DFT results

[r2SCAN on r2SCAN+rVV10 geometries] OH-terminated α-cristobalite SiO2(101) bearing 4.9 single Si–OH groups per square nanometer, C atom (bonded to 3 H and In; one of 2 alike) of intact adsorbed InMe2Cl, coverage 0.61 per nm²: ground-state Bader charge of C = -0.33 e, QTAIM charge of C in the presence of the core hole, including the hole's charge = -1.20 e, adsorbate Bader electron gain in the core-hole state (overstates charge transfer) = 0.07
[r2SCAN on r2SCAN+rVV10 geometries] clean Cu(111), C atom (in CH3Cd; bonded to 3 H and Cd) of reacted CdMe2 (split into CH3Cd (on Cu) and CH3 (on Cu)), coverage 1.14 per nm² (remark: other products may be lower; the hole is probably overscreened in this small cell; a charge-transfer final state, so the main line may lie higher): QTAIM charge of C in the presence of the core hole, including the hole's charge = -1.15 e, adsorbate Bader electron gain in the core-hole state (overstates charge transfer) = 0.74